{"compound": "Si(111) surface with all other sites capped by H", "system": "band of the antisymmetric Si-Cl stretch of Cl bonded to Si (one mode per cell) at the reacting site after the step SiHCl3(g) → SiHCl2* + Cl* (at two neighbouring top atoms (bare Si and bare Si)), supercell cross-section 1.2 nm²", "method": "rev-vdW-DF2", "remark": "not checked against measurements; the product may have lower forms", "infrared intensity (per cell, field normal to the surface) [km/mol]": 1.9}
{"compound": "monoclinic HfO2(001) after amination, bearing bridging NH2 at 3.8 nm⁻² and bridging OH at 3.8 nm⁻²", "system": "band of the wag of NH2 bonded to two Hf (2 modes per cell) at the reacting site after the step N-H* + HfCl4 → N-HfCl3* + HCl, supercell cross-section 1.1 nm²", "method": "r2SCAN+rVV10", "remark": "not checked against measurements; the product may have lower forms", "infrared intensity (per cell, field normal to the surface) [km/mol]": 10}
{"compound": "amorphous InGaZnO4 surface carrying 6.9 × 10¹⁴ OH/cm²", "system": "band of the torsion of CH3 bonded to C (mixed with the skeletal bend at N bonded to two C and Si; one mode per cell) at the reacting site before the step O-H* + O-SiH2(NEt2)* → (O)2SiH2* + HNEt2 (earlier: SiH2(NEt2)2 binds at O-H and loses NEt2 as HNEt2), supercell cross-section 1.2 nm²", "method": "rev-vdW-DF2", "remark": "not checked against measurements; one small patch, and a learned potential made the glass", "infrared intensity (per cell, field normal to the surface) [km/mol]": 0.0}
{"compound": "hydroxylated (101) face of α-cristobalite SiO2 with 4.9 OH nm⁻² present as single silanols", "system": "band of the bend of OH bonded to Si (mixed with the Si-O stretch of OH bonded to Si; motion of the slab's own bonds; 2 modes per cell) at the reacting site before the step O-HfI3* + H2O → O-HfI2(OH)* + HI (earlier: HfI4 binds at O-H and loses I as HI), supercell cross-section 1.6 nm²", "method": "r2SCAN+rVV10", "remark": "not checked against measurements", "infrared intensity (per cell, field normal to the surface) [km/mol]": 130}
{"compound": "β-Si3N4(0001) with NH2 and NH coverages of 6.0 and 6.0 nm⁻²", "system": "band of the twist of CH2 bonded to C and N (mixed with the rock of CH3 bonded to C; the lower in wavenumber of 2 such; one mode per cell) at the reacting site before the step N-Hf(NH2)(NEtMe)2* + NH3 → N-Hf(NH2)2(NEtMe)* + HNEtMe (earlier: Hf(NEtMe)4 binds at N-H and loses NEtMe as HNEtMe, then NH3 replaces the grafted group's NEtMe with NH2, releasing HNEtMe), supercell cross-section 1.5 nm²", "method": "rev-vdW-DF2", "remark": "not checked against measurements", "infrared intensity (per cell, field normal to the surface) [km/mol]": 0.1}
{"compound": "clean TiN(100) slab", "system": "band of the Ti-N stretch of N bonded to Hf and five Ti (mixed with the motion of the slab's own bonds; one mode per cell) at the reacting site after the step HfCl4 → HfCl3* + Cl*, supercell cross-section 1.2 nm²", "method": "r2SCAN+rVV10", "remark": "not checked against measurements; the product may have lower forms", "infrared intensity (per cell, field normal to the surface) [km/mol]": 0.1}
{"compound": "adsorbate-free Ru(0001)", "system": "band of the C-C stretch of CH bonded to two C and Co (mixed with the bend of CH bonded to two C and Co; the higher in wavenumber of 2 such; 2 modes per cell) at the reacting site after the step CoCp(CO)2 → Co(C5H5)(CO)* + CO*, supercell cross-section 1.0 nm²", "method": "r2SCAN+rVV10", "remark": "not checked against measurements; the product may have lower forms", "infrared intensity (per cell, field normal to the surface) [km/mol]": 0.1}
{"compound": "clean GaAs(110) slab", "system": "band of the antisymmetric C-H stretch of CH3 bonded to Si (6 modes per cell) at the reacting site after the step SiMe3(NMe2) → SiMe3* + NMe2*, supercell cross-section 1.4 nm²", "method": "DFT-PBEsol", "remark": "not checked against measurements; the product may have lower forms", "infrared intensity (per cell, field normal to the surface) [km/mol]": 5.7}
{"compound": "adsorbate-free Mo(110)", "system": "band of the C-O stretch of O bonded to C and three Mo (one mode per cell) at the reacting site after the step W(CO)6 → W(CO)5* + CO*, supercell cross-section 1.1 nm²", "method": "DFT-PBEsol", "remark": "not checked against measurements; the product may have lower forms", "infrared intensity (per cell, field normal to the surface) [km/mol]": 0.2}
{"compound": "adsorbate-free Ir(111)", "system": "band of the skeletal bend at N bonded to two C and two Ir (mixed with the skeletal bend at Ir bonded to 9 Ir and N; antisymmetric Ir-N stretch of N bonded to two C and two Ir; the 2nd highest in wavenumber of 3 such; one mode per cell) at the reacting site after the step Ti(NMe2)4 → Ti(NMe2)3* + NMe2*, supercell cross-section 1.0 nm²", "method": "rev-vdW-DF2", "remark": "not checked against measurements; the product may have lower forms", "infrared intensity (per cell, field normal to the surface) [km/mol]": 0.0}
{"compound": "bare m-WO3(001)", "system": "band of the W-O stretch of O bonded to Mo and W (mixed with the Mo-O stretch of O bonded to Mo and W; Mo-Cl stretch of Cl bonded to Mo; one mode per cell) at the reacting site after the step MoO2Cl2 → MoO2Cl* + Cl*, supercell cross-section 1.1 nm²", "method": "DFT-PBEsol", "remark": "not checked against measurements; the product may have lower forms; less sure, as it couples to atoms that were held; rough, from few k-points", "infrared intensity (per cell, summed over both in-plane directions) [km/mol]": 30}
{"compound": "adsorbate-free Rh(111)", "system": "band of the rock of CH3 bonded to In (the highest in wavenumber of 3 such; one mode per cell) at the reacting site after the step InMe3 → InMe2* + Me*, supercell cross-section 1.0 nm²", "method": "DFT-PBEsol", "remark": "not checked against measurements; the product may have lower forms", "infrared intensity (per cell, field normal to the surface) [km/mol]": 31}